Relaxed structures from a DFT study of these cases:
- B on Si's site with added H near the interface of pseudomorphic Si0.75Ge0.25 on Si(001)
- B on Si's site near the interface of pseudomorphic Si0.75Ge0.25 on Si(001)

They can include metastable forms and reference structures, such as a clean host or a free molecule. Learned potentials proposed many of the starting structures, and made any amorphous part.

A periodic cell (BGe30Si209, charge -1), relaxed in HSE06:
240
Lattice="12.174 0 0 0 12.174 0 0 0 32.9198" pbc="T T T"
Si 7.913 0.598 0.677
Si 11.562 1.855 0.682
Si 3.036 3.031 0.702
Si 6.678 4.288 0.68
Ge 10.342 5.474 0.706
Si 1.829 6.684 0.7
Si 5.467 7.926 0.696
Ge 9.118 9.135 0.705
Ge 0.629 10.308 0.682
Si 4.268 11.565 0.706
Si 6.106 6.11 2.048
Ge 0.012 0.027 2.083
Si 3.658 1.215 2.075
Ge 7.309 2.444 2.077
Si 10.969 3.632 2.102
Si 2.405 4.849 2.055
Si 9.751 7.309 2.116
Si 1.23 8.478 2.104
Si 4.855 9.739 2.082
Si 8.469 10.979 2.083
Ge 4.248 5.497 3.436
Si 7.91 6.71 3.435
Si 1.865 0.611 3.467
Si 5.468 1.795 3.46
Si 9.164 3.028 3.477
Si 0.602 4.275 3.459
Si 11.581 7.893 3.476
Si 3.039 9.136 3.465
Si 6.667 10.353 3.46
Ge 10.304 11.568 3.497
Si 6.087 0.003 4.842
Si 3.61 7.32 4.844
Si 7.294 8.516 4.791
Si 10.974 9.708 4.832
Si 2.467 10.974 4.827
Si 9.719 1.244 4.9
Ge 1.209 2.435 4.874
Ge 4.869 3.625 4.881
Ge 8.533 4.879 4.857
Si 0.005 6.077 4.86
Si 7.885 0.642 6.231
Si 1.823 6.681 6.231
Ge 5.48 7.883 6.213
Ge 9.134 9.078 6.209
Ge 0.62 10.368 6.23
Si 4.261 11.618 6.207
Si 11.533 1.825 6.281
Si 3.03 3.049 6.294
Si 6.708 4.251 6.272
Si 10.384 5.463 6.26
Si 3.657 1.225 7.632
Si 7.304 2.439 7.633
Si 2.429 4.878 7.636
Si 6.079 6.049 7.637
Si 9.721 7.245 7.629
Si 1.21 8.497 7.593
Ge 4.883 9.788 7.611
Ge 8.54 10.976 7.625
Si 0.001 0.029 7.657
Si 10.957 3.65 7.653
Si 1.836 0.629 9.007
Si 5.477 1.854 8.996
Si 9.124 3.031 9.014
Si 0.614 4.265 9.016
Si 4.261 5.44 9.006
Si 7.903 6.646 8.989
Ge 11.555 7.914 9.017
Ge 3.007 9.142 9.016
Si 6.712 10.357 9.02
Si 10.377 11.576 9.039
Ge 6.12 0.031 10.401
Si 9.733 1.213 10.386
Si 1.255 2.453 10.377
Si 4.866 3.641 10.404
Si 8.481 4.844 10.375
Si 0.026 6.074 10.402
Ge 3.66 7.266 10.429
Ge 7.316 8.502 10.397
Si 10.954 9.762 10.429
Si 2.38 10.986 10.394
Si 7.956 0.635 11.815
Ge 11.592 1.796 11.767
Si 3.044 3.049 11.784
Si 6.683 4.261 11.78
Ge 10.318 5.511 11.756
Si 1.808 6.671 11.814
Si 5.5 7.871 11.82
Si 9.14 9.162 11.8
Si 0.61 10.338 11.789
Ge 4.226 11.572 11.791
Si 1.238 8.522 13.149
Si 3.605 1.232 13.179
Si 7.328 2.465 13.157
Ge 10.957 3.661 13.2
Si 2.448 4.863 13.172
Si 6.089 6.065 13.193
Si 9.699 7.341 13.167
Ge 4.889 9.706 13.222
Si 8.532 10.973 13.177
Si 0.012 12.129 13.185
Ge 5.477 1.831 14.549
Si 0.649 4.26 14.546
Ge 11.555 7.946 14.545
Si 10.356 11.553 14.541
Si 1.823 0.552 14.555
Si 9.097 3.093 14.577
Si 4.249 5.487 14.564
Si 7.906 6.706 14.555
Si 3.018 9.101 14.581
Si 6.75 10.349 14.591
Ge 9.718 1.224 15.929
Ge 1.231 2.413 15.937
Si 4.875 3.686 15.943
Si 6.083 12.149 15.945
Si 8.534 4.918 15.957
Ge 0.024 6.068 15.964
Si 3.632 7.301 15.958
Si 7.341 8.516 15.955
Si 10.942 9.777 15.959
Si 2.41 10.914 15.95
Si 7.879 0.59 17.323
Si 11.557 1.829 17.334
Si 3.078 3.059 17.318
Si 6.704 4.284 17.295
Si 5.484 7.919 17.282
Si 9.169 9.091 17.347
Si 0.594 10.302 17.346
Si 4.245 11.547 17.287
Si 10.336 5.523 17.365
Si 1.827 6.743 17.378
Si 3.655 1.211 18.653
Si 7.304 2.443 18.654
Si 10.962 3.666 18.667
Si 2.446 4.88 18.67
Si 6.127 6.113 18.659
Si 4.829 9.721 18.655
Si 8.514 10.936 18.661
Si 12.159 12.16 18.66
Si 9.951 7.377 18.81
Si 1.01 8.462 18.811
Si 1.813 0.626 20.009
Si 5.48 1.827 20.012
Si 9.14 3.027 20.017
Si 0.593 4.341 20.028
Si 4.284 5.501 20.014
Si 7.989 6.718 19.992
B 11.568 7.914 20.002
Si 2.969 9.12 19.993
Si 6.675 10.325 20.009
Si 10.36 11.484 20.026
Si 12.105 6.304 21.204
Si 11.025 9.524 21.204
Si 9.751 1.175 21.356
Si 1.202 2.475 21.353
Si 4.87 3.661 21.365
Si 8.53 4.873 21.363
Si 3.64 7.323 21.368
Si 7.313 8.507 21.37
Si 2.426 10.961 21.364
Si 6.09 12.166 21.363
Si 7.92 0.599 22.718
Si 11.564 1.826 22.713
Si 3.035 3.054 22.715
Si 6.701 4.262 22.718
Si 10.387 5.519 22.66
Si 1.77 6.712 22.663
Si 5.477 7.914 22.718
Si 9.186 9.118 22.664
Si 0.569 10.311 22.661
Si 4.257 11.568 22.716
Si 10.962 3.68 24.04
Si 2.406 4.894 24.044
Si 8.549 10.934 24.047
Si 12.165 12.148 24.041
Si 3.648 1.223 24.07
Si 7.308 2.432 24.071
Si 6.082 6.088 24.077
Si 9.735 7.301 24.059
Si 1.219 8.528 24.059
Si 4.872 9.741 24.075
Si 1.815 0.597 25.413
Si 5.477 1.827 25.428
Si 9.14 3.058 25.415
Si 0.604 4.264 25.423
Si 4.24 5.484 25.414
Si 7.915 6.696 25.429
Si 11.564 7.915 25.42
Si 3.04 9.133 25.427
Si 6.713 10.342 25.416
Si 10.351 11.566 25.427
Si 9.743 1.227 26.781
Si 1.212 2.431 26.777
Si 4.858 3.657 26.779
Si 8.517 4.868 26.79
Si 12.169 6.09 26.788
Si 3.648 7.307 26.786
Si 7.307 8.52 26.79
Si 10.958 9.738 26.788
Si 2.434 10.959 26.788
Si 6.093 12.169 26.781
Si 7.913 0.614 28.144
Si 3.039 3.041 28.143
Si 6.685 4.26 28.146
Si 1.823 6.698 28.149
Si 5.477 7.91 28.144
Si 0.61 10.349 28.149
Si 4.263 11.566 28.147
Si 11.566 1.831 28.151
Si 10.344 5.476 28.151
Si 9.132 9.134 28.152
Si 0.004 0.002 29.51
Si 3.653 1.22 29.512
Si 7.294 2.433 29.512
Si 10.955 3.654 29.52
Si 2.433 4.87 29.508
Si 6.077 6.084 29.51
Si 9.732 7.302 29.51
Si 1.22 8.524 29.513
Si 4.871 9.735 29.505
Si 8.521 10.964 29.512
Si 1.829 0.609 30.877
Si 5.472 1.827 30.886
Si 9.121 3.04 30.875
Si 0.615 4.264 30.877
Si 4.253 5.478 30.881
Si 7.9 6.697 30.869
Si 11.562 7.908 30.864
Si 3.053 9.125 30.874
Si 6.691 10.352 30.871
Si 10.351 11.575 30.871
Si 9.74 1.22 32.247
Si 1.22 2.437 32.242
Si 8.492 4.866 32.225
Si 0.019 6.097 32.234
Si 7.272 8.516 32.228
Si 10.951 9.736 32.208
Si 2.474 10.961 32.227
Si 6.084 12.171 32.246
Si 4.854 3.654 32.251
Si 3.648 7.303 32.254

A periodic cell (BGe30HSi209, charge -2), relaxed in r2SCAN:
241
Lattice="12.174 0 0 0 12.174 0 0 0 32.9198" pbc="T T T"
Si 7.909 0.597 0.687
Si 11.556 1.854 0.692
Si 3.032 3.031 0.712
Si 6.674 4.285 0.689
Ge 10.337 5.474 0.715
Si 1.822 6.683 0.711
Si 5.463 7.924 0.706
Ge 9.114 9.134 0.713
Ge 0.622 10.308 0.692
Si 4.262 11.564 0.716
Ge 0.009 0.026 2.089
Si 3.655 1.214 2.082
Ge 7.307 2.442 2.084
Si 10.965 3.633 2.108
Si 2.403 4.849 2.063
Si 6.102 6.107 2.056
Si 9.745 7.309 2.122
Si 1.226 8.479 2.111
Si 4.852 9.737 2.089
Si 8.468 10.978 2.09
Ge 4.246 5.497 3.441
Si 7.907 6.71 3.44
Si 1.862 0.61 3.469
Si 5.467 1.798 3.463
Si 9.161 3.03 3.48
Si 0.6 4.275 3.462
Si 11.576 7.894 3.48
Si 3.037 9.135 3.47
Si 6.668 10.353 3.464
Ge 10.304 11.568 3.5
Si 6.088 0.003 4.843
Si 3.611 7.319 4.847
Si 7.296 8.517 4.794
Si 10.973 9.71 4.832
Si 2.466 10.974 4.83
Si 9.722 1.244 4.896
Ge 1.211 2.434 4.872
Ge 4.869 3.626 4.88
Ge 8.531 4.878 4.856
Si 0.003 6.077 4.86
Si 7.89 0.64 6.227
Si 1.823 6.683 6.23
Ge 5.482 7.886 6.212
Ge 9.137 9.081 6.207
Ge 0.621 10.368 6.229
Si 4.262 11.616 6.208
Si 11.538 1.825 6.274
Si 3.032 3.05 6.29
Si 6.707 4.253 6.269
Si 10.382 5.465 6.257
Si 3.66 1.226 7.627
Si 7.307 2.44 7.625
Si 10.963 3.65 7.642
Si 2.432 4.878 7.629
Si 6.084 6.054 7.631
Si 9.725 7.25 7.625
Si 1.213 8.498 7.589
Ge 4.886 9.788 7.608
Ge 8.543 10.977 7.621
Si 0.004 0.028 7.651
Si 1.84 0.63 8.999
Si 5.482 1.857 8.988
Si 9.132 3.031 9
Si 0.617 4.266 9.007
Si 4.266 5.448 8.992
Si 7.909 6.651 8.981
Ge 11.56 7.915 9.008
Ge 3.011 9.144 9.007
Si 6.718 10.36 9.011
Si 10.38 11.577 9.031
Ge 6.128 0.033 10.389
Si 9.736 1.214 10.375
Si 1.258 2.454 10.369
Si 4.875 3.651 10.389
Si 8.496 4.844 10.357
Si 0.031 6.075 10.391
Ge 3.666 7.269 10.418
Ge 7.321 8.505 10.384
Si 10.958 9.762 10.417
Si 2.388 10.986 10.386
Ge 10.327 5.511 11.743
Si 7.961 0.636 11.804
Ge 11.594 1.799 11.755
Si 3.053 3.062 11.765
Si 6.702 4.258 11.757
Si 1.815 6.674 11.8
Si 5.508 7.874 11.804
Si 9.144 9.162 11.787
Si 0.614 10.343 11.775
Ge 4.235 11.578 11.775
Si 3.625 1.248 13.145
Si 7.336 2.466 13.146
Si 1.248 8.525 13.128
Ge 10.962 3.662 13.187
Si 2.453 4.866 13.158
Si 6.116 6.061 13.159
Si 9.706 7.339 13.151
Ge 4.902 9.711 13.196
Si 8.537 10.972 13.164
Si 0.016 12.134 13.17
Si 1.84 0.586 14.511
Ge 5.485 1.836 14.533
Si 0.652 4.26 14.533
Si 4.284 5.474 14.515
Si 7.919 6.704 14.542
Ge 11.564 7.948 14.52
Si 10.359 11.555 14.531
Si 9.106 3.093 14.566
Si 3.031 9.108 14.55
Si 6.755 10.351 14.577
Ge 9.723 1.224 15.917
Ge 1.232 2.416 15.928
Si 4.879 3.686 15.929
Si 8.537 4.916 15.947
Ge 0.006 6.07 15.942
Si 3.689 7.295 15.891
Si 7.353 8.516 15.939
Si 10.937 9.763 15.938
Si 2.454 10.956 15.89
Si 6.095 12.156 15.929
Si 0.612 10.403 17.244
Si 7.887 0.595 17.312
Si 11.557 1.828 17.325
Si 3.078 3.06 17.306
Si 6.705 4.279 17.286
Si 1.898 6.667 17.268
Si 5.497 7.918 17.27
Si 9.171 9.094 17.346
Si 4.26 11.564 17.276
Si 10.333 5.519 17.367
Si 1.442 8.597 18.477
Si 3.659 1.217 18.644
Si 7.3 2.44 18.649
Si 6.097 6.099 18.648
Si 4.891 9.745 18.633
Si 10.948 3.657 18.665
Si 2.437 4.867 18.677
Si 8.529 10.946 18.653
Si 12.164 12.17 18.67
Si 9.852 7.345 18.819
H 0.161 8.196 19.441
Si 1.819 0.637 20.007
Si 5.477 1.827 20.012
Si 9.128 3.019 20.021
Si 0.57 4.339 20.028
Si 4.268 5.491 20.014
Si 7.927 6.693 20.016
Si 3.089 9.163 20.025
Si 6.708 10.339 20.016
Si 10.359 11.485 20.029
B 11.3 7.835 20.203
Si 12.052 6.244 21.281
Si 10.944 9.547 21.286
Si 9.739 1.17 21.363
Si 1.191 2.476 21.359
Si 4.856 3.654 21.372
Si 8.505 4.853 21.375
Si 3.624 7.304 21.378
Si 7.287 8.504 21.382
Si 2.407 10.974 21.374
Si 6.079 12.167 21.368
Si 7.905 0.597 22.728
Si 11.552 1.822 22.719
Si 3.021 3.052 22.723
Si 6.679 4.253 22.733
Si 10.336 5.484 22.712
Si 1.749 6.714 22.678
Si 5.453 7.911 22.733
Si 9.123 9.117 22.723
Si 0.554 10.302 22.677
Si 4.244 11.567 22.725
Si 3.633 1.221 24.08
Si 7.292 2.425 24.087
Si 10.941 3.655 24.074
Si 2.392 4.891 24.052
Si 6.067 6.083 24.089
Si 9.713 7.293 24.09
Si 1.202 8.524 24.078
Si 4.852 9.74 24.088
Si 8.512 10.944 24.085
Si 12.152 12.145 24.051
Si 1.801 0.594 25.425
Si 5.461 1.822 25.443
Si 9.118 3.044 25.443
Si 0.591 4.261 25.438
Si 4.225 5.482 25.428
Si 11.547 7.91 25.441
Si 3.025 9.131 25.443
Si 6.683 10.344 25.445
Si 10.336 11.563 25.441
Si 7.894 6.69 25.454
Si 9.727 1.216 26.802
Si 1.201 2.427 26.79
Si 4.845 3.653 26.792
Si 8.503 4.861 26.808
Si 12.157 6.085 26.804
Si 3.634 7.304 26.801
Si 7.29 8.518 26.808
Si 10.944 9.736 26.802
Si 2.42 10.957 26.802
Si 6.071 12.169 26.805
Si 7.899 0.607 28.161
Si 11.555 1.828 28.163
Si 3.028 3.038 28.157
Si 6.671 4.255 28.162
Si 10.332 5.472 28.165
Si 1.812 6.695 28.163
Si 5.463 7.907 28.162
Si 9.118 9.131 28.166
Si 0.597 10.347 28.163
Si 4.245 11.564 28.167
Si 12.167 0.001 29.524
Si 3.64 1.219 29.529
Si 7.284 2.429 29.526
Si 10.945 3.651 29.533
Si 2.424 4.867 29.52
Si 6.066 6.08 29.525
Si 9.722 7.299 29.523
Si 1.209 8.523 29.526
Si 4.858 9.733 29.52
Si 8.51 10.959 29.529
Si 1.817 0.608 30.892
Si 5.464 1.825 30.898
Si 9.112 3.039 30.888
Si 0.605 4.262 30.889
Si 4.244 5.476 30.894
Si 7.892 6.694 30.882
Si 11.553 7.906 30.878
Si 3.041 9.123 30.888
Si 6.681 10.348 30.885
Si 10.341 11.573 30.885
Si 8.487 4.864 32.236
Si 0.011 6.095 32.244
Si 7.267 8.514 32.24
Si 10.945 9.734 32.219
Si 2.464 10.959 32.24
Si 9.734 1.218 32.257
Si 1.212 2.436 32.254
Si 4.849 3.651 32.262
Si 3.64 7.301 32.265
Si 6.078 12.169 32.257

A periodic cell (BGe30HSi209, charge -1, net moment 1 μB), relaxed in r2SCAN:
241
Lattice="12.174 0 0 0 12.174 0 0 0 32.9198" pbc="T T T"
Si 7.908 0.598 0.688
Si 11.556 1.853 0.693
Si 3.032 3.031 0.712
Si 6.674 4.285 0.69
Ge 10.337 5.474 0.715
Si 1.823 6.683 0.71
Si 5.463 7.923 0.706
Ge 9.114 9.134 0.714
Ge 0.622 10.308 0.692
Si 4.262 11.564 0.716
Ge 0.009 0.026 2.089
Si 3.656 1.215 2.082
Ge 7.306 2.443 2.085
Si 10.965 3.633 2.108
Si 2.403 4.85 2.064
Si 6.102 6.107 2.057
Si 9.746 7.309 2.121
Si 1.226 8.48 2.11
Si 4.853 9.737 2.089
Si 8.469 10.978 2.09
Ge 4.246 5.497 3.442
Si 7.908 6.71 3.44
Si 1.861 0.61 3.47
Si 5.467 1.798 3.464
Si 9.16 3.03 3.48
Si 0.601 4.275 3.463
Si 11.577 7.894 3.479
Si 3.037 9.135 3.47
Si 6.668 10.353 3.464
Ge 10.304 11.568 3.5
Si 6.088 0.004 4.844
Si 3.612 7.32 4.847
Si 7.295 8.517 4.795
Si 10.973 9.71 4.833
Si 2.465 10.974 4.83
Si 9.721 1.244 4.897
Ge 1.211 2.435 4.873
Ge 4.869 3.627 4.88
Ge 8.532 4.879 4.857
Si 0.004 6.078 4.86
Si 7.889 0.641 6.228
Si 1.823 6.683 6.23
Ge 5.481 7.887 6.211
Ge 9.136 9.081 6.207
Ge 0.62 10.368 6.229
Si 4.262 11.616 6.208
Si 11.538 1.825 6.275
Si 3.032 3.05 6.289
Si 6.708 4.254 6.268
Si 10.383 5.465 6.256
Si 3.66 1.226 7.627
Si 7.307 2.441 7.626
Si 10.962 3.651 7.642
Si 2.432 4.878 7.629
Si 6.084 6.055 7.63
Si 9.726 7.25 7.624
Si 1.213 8.499 7.589
Ge 4.886 9.788 7.608
Ge 8.542 10.978 7.62
Si 0.004 0.028 7.65
Si 1.839 0.63 8.999
Si 5.481 1.857 8.988
Si 9.132 3.031 9.001
Si 0.617 4.266 9.007
Si 4.266 5.448 8.993
Si 7.909 6.651 8.98
Ge 11.56 7.916 9.008
Ge 3.011 9.144 9.007
Si 6.717 10.36 9.01
Si 10.379 11.577 9.031
Ge 6.127 0.033 10.388
Si 9.736 1.215 10.376
Si 1.257 2.454 10.368
Si 4.874 3.651 10.388
Si 8.496 4.845 10.358
Si 0.031 6.076 10.391
Ge 3.666 7.27 10.417
Ge 7.321 8.506 10.383
Si 10.958 9.762 10.417
Si 2.388 10.987 10.385
Ge 10.327 5.511 11.743
Si 7.96 0.636 11.804
Ge 11.593 1.799 11.755
Si 3.052 3.061 11.764
Si 6.701 4.258 11.757
Si 1.815 6.674 11.799
Si 5.508 7.875 11.802
Si 9.144 9.162 11.787
Si 0.614 10.344 11.775
Ge 4.235 11.578 11.774
Si 3.625 1.248 13.146
Si 7.336 2.467 13.146
Si 1.247 8.525 13.129
Ge 10.961 3.662 13.186
Si 2.452 4.866 13.158
Si 6.115 6.062 13.159
Si 9.706 7.339 13.15
Ge 4.902 9.712 13.195
Si 8.537 10.972 13.163
Si 0.015 12.135 13.171
Si 1.839 0.587 14.511
Ge 5.484 1.836 14.533
Si 0.65 4.26 14.534
Si 4.283 5.473 14.517
Si 7.919 6.704 14.542
Ge 11.564 7.948 14.519
Si 3.031 9.108 14.549
Si 10.358 11.556 14.531
Si 9.106 3.093 14.565
Si 6.754 10.351 14.576
Ge 9.722 1.225 15.918
Ge 1.231 2.417 15.928
Si 4.879 3.685 15.929
Si 8.537 4.916 15.947
Ge 0.005 6.072 15.942
Si 3.69 7.295 15.89
Si 7.353 8.516 15.938
Si 10.937 9.763 15.937
Si 2.454 10.956 15.888
Si 6.095 12.157 15.928
Si 0.611 10.404 17.243
Si 7.886 0.595 17.311
Si 11.556 1.829 17.324
Si 3.077 3.061 17.306
Si 6.705 4.279 17.286
Si 1.896 6.668 17.268
Si 5.499 7.917 17.27
Si 9.17 9.094 17.346
Si 4.26 11.564 17.275
Si 10.333 5.518 17.366
Si 1.439 8.6 18.48
Si 3.659 1.218 18.645
Si 7.3 2.441 18.649
Si 6.098 6.099 18.649
Si 4.891 9.745 18.632
Si 10.948 3.657 18.665
Si 2.436 4.868 18.677
Si 8.528 10.946 18.653
Si 12.164 12.172 18.67
Si 9.852 7.344 18.818
H 0.162 8.184 19.436
Si 1.819 0.637 20.007
Si 5.477 1.827 20.013
Si 9.128 3.019 20.02
Si 0.57 4.338 20.027
Si 4.268 5.49 20.015
Si 7.925 6.694 20.016
Si 3.089 9.162 20.026
Si 6.706 10.339 20.015
Si 10.359 11.484 20.028
B 11.301 7.831 20.202
Si 12.053 6.242 21.282
Si 10.947 9.547 21.284
Si 9.74 1.171 21.363
Si 1.191 2.476 21.36
Si 4.856 3.653 21.372
Si 8.504 4.853 21.376
Si 3.625 7.303 21.377
Si 7.286 8.505 21.382
Si 2.407 10.975 21.373
Si 6.079 12.167 21.368
Si 7.906 0.596 22.729
Si 11.552 1.821 22.72
Si 3.021 3.052 22.723
Si 6.679 4.253 22.733
Si 10.336 5.483 22.714
Si 1.749 6.713 22.68
Si 5.453 7.911 22.734
Si 9.123 9.116 22.721
Si 0.555 10.301 22.677
Si 4.245 11.567 22.726
Si 3.633 1.221 24.081
Si 7.292 2.424 24.087
Si 10.941 3.654 24.074
Si 2.393 4.89 24.053
Si 6.067 6.083 24.09
Si 9.713 7.293 24.09
Si 1.203 8.524 24.079
Si 4.852 9.74 24.089
Si 8.514 10.943 24.084
Si 12.152 12.145 24.051
Si 1.801 0.593 25.425
Si 5.462 1.821 25.443
Si 9.118 3.043 25.442
Si 0.591 4.261 25.438
Si 4.225 5.481 25.428
Si 11.547 7.91 25.44
Si 3.025 9.131 25.444
Si 6.684 10.343 25.445
Si 10.337 11.562 25.441
Si 7.894 6.689 25.454
Si 9.728 1.216 26.802
Si 1.201 2.427 26.791
Si 4.846 3.653 26.792
Si 8.503 4.861 26.808
Si 12.157 6.085 26.804
Si 3.635 7.303 26.801
Si 7.29 8.518 26.808
Si 10.944 9.736 26.803
Si 2.42 10.957 26.803
Si 6.071 12.169 26.805
Si 7.899 0.606 28.162
Si 11.555 1.827 28.164
Si 3.028 3.037 28.157
Si 6.671 4.255 28.162
Si 10.332 5.472 28.165
Si 1.812 6.695 28.164
Si 5.463 7.907 28.162
Si 9.118 9.131 28.166
Si 0.597 10.347 28.164
Si 4.245 11.564 28.167
Si 12.168 0 29.524
Si 3.641 1.219 29.529
Si 7.285 2.429 29.527
Si 10.946 3.651 29.534
Si 2.424 4.867 29.52
Si 6.067 6.081 29.525
Si 9.723 7.299 29.523
Si 1.209 8.522 29.526
Si 4.859 9.733 29.521
Si 8.51 10.959 29.529
Si 1.818 0.608 30.892
Si 5.464 1.824 30.899
Si 9.113 3.038 30.888
Si 0.605 4.262 30.889
Si 4.244 5.475 30.894
Si 7.892 6.694 30.882
Si 11.553 7.906 30.877
Si 3.042 9.123 30.888
Si 6.681 10.348 30.886
Si 10.341 11.572 30.884
Si 8.488 4.865 32.237
Si 0.012 6.095 32.245
Si 7.267 8.514 32.241
Si 10.945 9.735 32.22
Si 2.464 10.959 32.24
Si 9.734 1.218 32.257
Si 1.212 2.436 32.255
Si 4.849 3.651 32.263
Si 3.641 7.301 32.265
Si 6.078 12.169 32.258
